DFT results

- the reaction Mo(C6H6)(NH3)* → Mo(NH3)* + C6H6* on Mo/N-terminated β-Mo2N(001): harmonic transition-state theory on r2SCAN+rVV10//rev-vdW-DF2 (remark: the same calculation in rev-vdW-DF2 missed its lab check on barriers) log₁₀(k_−1/s⁻¹), reverse step, per site with θ = 1 for each reacting adsorbate, T = 300 °C 1.7
- Si(001)-(2×1):Cl surface, apart from the reacting sites, reaction GeH4(g) → GeH3* + H* (dissociative adsorption) at the two atoms of one dimer (bare Si and bare Si), 2.36 nm² surface cell: r2SCAN+rVV10 R(Ge-Si) in the transition-state geometry, new bond 3.02 angstrom, R(H-Si) in the transition-state geometry, new bond 1.57 angstrom, transition-state interatomic distance of the Ge–H bond broken in the reaction 1.87 angstrom, lower bound on the imaginary mode frequency at the first-order saddle point 212 1/cm